Q: What does SevenNet-l3i5 (machine-learned potential) give for the Mg₂HfPt₃(10-10) surface (P-3m1) (d_slab = 3.9 Å)?
A: The E_surf is 1.38 J/m².

Task: estimate the PBEsol result for the (100) surface of Sr2HfSnO6 (I4/m) (8.5 Å film).
Answer: E_surf 1.31 J/m²

Q: What does r²SCAN+D3(BJ) give for the (110) surface of Mg8Bi (I4/mmm) (13.7 Å film)?
A: The E_surf is 0.94 J/m².

Q: What does MACE-MPA-0 (machine-learned potential) give for the RbZnP(11-20) surface (P-6m2) (d_slab = 8.1 Å)?
A: The E_surf is 0.42 J/m².

Task: estimate the LDA result for the Ti₃MoCo₂Si₃(010) surface (Amm2) (d_slab = 21.5 Å) (remark: doubtful: it includes the strain energy of another functional's geometry).
Answer: E_surf 2.96 J/m²

Q: What does HSE06 give for the (100) surface of LuZnSn2 (P4/nmm) (8.5 Å film) (remark: doubtful: it includes the strain energy of another functional's geometry)?
A: The E_surf is 0.94 J/m².

Task: estimate the MACE-MPA-0 (machine-learned potential) result for the NiPS(100) surface (P2₁/c) (d_slab = 11.0 Å).
Answer: E_surf 0.22 J/m²

Q: What does HSE06 give for the (100) surface of Hf5CN4 (C2/m) (9.2 Å film) (remark: doubtful: it includes the strain energy of another functional's geometry)?
A: The E_surf is 2.58 J/m².

Q: What does HSEsol give for the (100) surface of Zr3Ta2C5 (C2/m) (9.3 Å film) (remark: doubtful: it includes the strain energy of another functional's geometry)?
A: The E_surf is 4.67 J/m².

Task: estimate the PBEsol result for the B19′ TiPd(010) surface (d_slab = 6.8 Å).
Answer: E_surf 2.06 J/m²

Task: estimate the HSE06 result for the Na₄TlI₅(010) surface (Immm) (d_slab = 9.9 Å).
Answer: E_surf 0.07 J/m²

Task: estimate the LDA result for the (100) surface of ScRuCoP2 (I-4m2) (7.6 Å film) (remark: doubtful: it includes the strain energy of another functional's geometry).
Answer: E_surf 2.19 J/m²